DFT results

With PBEsol, we obtain for W (Im-3m) (under a constant hydrostatic tension of 2 GPa, in shear on (112) along [-1-11], other stresses relaxed, stress and strain counted from the hydrostatic state) a true stress in shear at 19.2% strain of 17.8 GPa and a true stress in shear at 21% strain of 17.1 GPa.

Calculations on a Hf atom (bonded to 4 N, and to 2 O of the surface) of intact adsorbed Hf(NEtMe)4 on bare monoclinic ZrO2(-111) (coverage 0.75 per nm²) with r2SCAN ΔSCF on r2SCAN+rVV10 geometries (remark: not checked against measurements; less sure for a transition metal in a compound) yield a hafnium 4f7/2 photoemission binding-energy shift ΔE$_{b}$, referenced to Hf bound to 4 N in tetrakis(ethylmethylamino)hafnium gas of 0.35 eV, an initial-state part of the Hf 4f7/2 shift (relative to Hf bonded to 4 N in gaseous Hf(NEtMe)4) of 1.28 eV and a final-state (screening) part of the Hf 4f7/2 shift (relative to Hf bonded to 4 N in gaseous Hf(NEtMe)4) of -0.93 eV.

Calculations on a C atom (bonded to H and 2 C, and to Ni of the surface; one of 2 alike) of intact adsorbed CoCp(CO)2 on clean NiSi(010) slab (Miller indices referred to the Pnma cell with b shortest) (0.89 nm⁻² coverage) with PBEsol ΔSCF on r2SCAN+rVV10 geometries (remark: not checked against measurements; the thin slab distorts; the surface is metastable, as it has a lower form; partly dissociated, with a bond stretched by over 18%; a bond of the surface opens) yield a core-level C 1s binding-energy shift (relative to C bonded to H, 2 C and Co in gaseous CoCp(CO)2, after adding the adsorbate-free surface's work function) of -2.31 eV.

Calculations on a Zn atom (bonded to 4 O; 2.21 Å from the defect) at an O vacancy (charge +2; the missing O was bonded to 1 In and 2 Zn; nearest metals Zn at 2.2 Å, In at 2.4 Å, Zn at 3.0 Å, Ga at 3.1 Å and Ga at 3.2 Å) in amorphous InGaZnO4 of low density (5.24 g/cm³) with r²SCAN (remark: such values missed their lab check; a learned potential made the glass) yield a nuclear quadrupole coupling constant C_Q of ⁶⁷Zn of 30.7 MHz and an electric-field-gradient (EFG) asymmetry η of 0.42.

Calculations on the gas-phase reaction SnMe3(O2CH) → SnMe3 + O2CH with ωB97M(2)//PBE0-D3(BJ) (remark: not checked against measurements) yield a bond dissociation energy at 298 K (as an enthalpy) of 419.6 kJ mol⁻¹.

With PBEsol ΔSCF on r2SCAN+rVV10 geometries, we obtain for a surface O atom (bonded to Hf, and to Hf of the adsorbate; accepting an H bond from O; level with the adsorbate-free surface's top heavy atom) beside the adsorbed product of the step O-Hf(NEt2)3* + H2O → O-Hf(NEt2)2(OH)* + HNEt2 (earlier: Hf(NEt2)4 binds at O-H and loses NEt2 as HNEt2) on monoclinic HfO$_{2}$($\bar{1}$11) hydroxylated to 2.3 bridged and 2.3 terminal OH groups/nm² (0.76 nm⁻² coverage) (remark: its lab check passed, but had no case like this; the product may have lower forms) an O 1s BE (vs. E$_{vac}$ of the adsorbate-free surface, one-point calibration to experiment) of 535.10 eV and an O 1s BE shift from the substrate signal of -0.25 eV.

Calculations on a Sb$_{\mathrm{N}}$ center in hexagonal GaN (spin magnetic moments of 2 and 1 μB in charge states +2 and +1, respectively) with HISS (remark: the spin is unsure; such values missed their lab check) yield a vertical emission energy for radiative electron capture at charge state +2 of 2.70 eV, a vertical optical transition energy for electron ionization at q = +1 of 3.81 eV, a vertical emission energy for radiative capture of a hole by the defect in charge state +1 of 0.25 eV and a vertical optical transition energy for hole ionization at q = +2 of 1.35 eV.

Calculations on an O atom (bonded to 1 In, 2 Ga and 1 Zn; 3.52 Å from the defect) at interstitial H (charge +1; as a hydroxyl; nearest metals Zn at 2.5 Å, Ga at 2.5 Å, In at 2.6 Å, Ga at 2.7 Å and In at 2.8 Å) in amorphous In-Ga-Zn-O (In:Ga:Zn = 2:1:1) with r²SCAN (remark: such values missed their lab check; a learned potential made the glass) yield a NQCC C_Q for ¹⁷O of -3.75 MHz and an electric-field-gradient (EFG) asymmetry η of 0.61.